{"compound": "RuTeSe", "space_group": "P213", "system": "at 600 K", "method": "r2SCAN", "frequency below which heat is carried in 100 nm grains (50%) [cm-1]": 87, "frequency below which heat is carried in 100 nm grains (90%) [cm-1]": 176}
{"compound": "La2SiO4(CN2)", "space_group": "P-1", "system": "electrons in the conduction band", "method": "r2SCAN+SOC", "remark": "The electrons are so heavy that they may hop rather than move in bands, which the calculation assumes", "Seebeck coefficient at 600 K (doping 1e+18 per cm³) [μV/K]": -818, "Seebeck coefficient at 600 K (doping 1e+19 per cm³) [μV/K]": -620, "Seebeck coefficient at 600 K (doping 1e+20 per cm³) [μV/K]": -421, "Seebeck coefficient at 600 K (doping 1e+21 per cm³) [μV/K]": -221}
{"compound": "Ca2ZnSb2", "space_group": "Cmc2_1", "system": "electrons in the conduction band", "method": "r2SCAN+SOC", "remark": "The undoped crystal's own electrons and holes change the coefficient by 10 μV/K or more up to 10¹⁸ per cm³ at 600 K and up to 10¹⁹ at 900 K, and the second set's often at heavier doping and lower temperature too. Those values hang on the gap, and on giving electrons and holes the same relaxation time. r2SCAN usually makes a gap too narrow. HSE06 gives these bands a gap of 0.49 eV", "highest power factor over relaxation time (300 K) [×10¹⁰ W/(m K² s)]": 4.1, "highest power factor over relaxation time (600 K) [×10¹⁰ W/(m K² s)]": 11, "highest power factor over relaxation time (900 K) [×10¹⁰ W/(m K² s)]": 20}
{"compound": "cubic Na3Sb", "system": "electrons in the conduction band", "method": "HSE06+SOC", "Seebeck coefficient at 600 K (doping 1e+18 per cm³) [μV/K]": -447, "Seebeck coefficient at 600 K (doping 1e+19 per cm³) [μV/K]": -274, "Seebeck coefficient at 600 K (doping 1e+20 per cm³) [μV/K]": -135}
{"compound": "Au2InSbSe4", "space_group": "P1", "method": "r2SCAN+rVV10", "isochoric specific heat at 298 K [J/(g K)]": 0.203}
{"compound": "antiperovskite Ca3BiN", "space_group": "Pm-3m", "method": "r2SCAN", "electronic permittivity": 9.67, "ionic permittivity": 14.4, "refractive index": 3.11, "birefringence": 0.000, "reflectance below the gap": 0.264, "electronic polarisability [Å³ per formula unit]": 20.7}
{"compound": "Ba2As6O11", "space_group": "P1", "method": "r2SCAN", "largest Pockels coefficient [pm/V]": 7.51, "largest n3r [pm/V]": 49.9, "largest n3r over the permittivity along the field [pm/V]": 4.01}
{"compound": "ZnGaAlTe2Se2", "space_group": "P1", "method": "r2SCAN+rVV10 and r2SCAN", "remark": "signs depend on the cell's orientation", "piezoelectric stress coefficient (e11) [C/m²]": 0.05, "piezoelectric stress coefficient (e12) [C/m²]": 0.02, "piezoelectric stress coefficient (e13) [C/m²]": 0.01, "piezoelectric stress coefficient (e14) [C/m²]": -0.05, "piezoelectric stress coefficient (e15) [C/m²]": 0.02, "piezoelectric stress coefficient (e16) [C/m²]": -0.01}